First-principles data

Experimentally, GaAs0.5P0.5 (alloy, F-43m) has a band gap of 2.05 eV. Within DFT-HSE06, trigonal ordered GaAs0.5P0.5 in P3m1 is found to have a theoretical VBM–CBM gap of 1.6 eV.

Within DFT-r2SCAN, monoclinic ordered CrAs0.5P1.5 in P21 is found to have a theoretical VBM–CBM gap of 0.4 eV.

Within DFT-r2SCAN, Na3La2YGe3 in Amm2 is found to have a theoretical VBM–CBM gap of 0.0 eV.

triclinic Mn3Ca2Si5N10 in P1 was studied in DFT-r2SCAN, where its theoretical VBM–CBM gap equals 2.2 eV.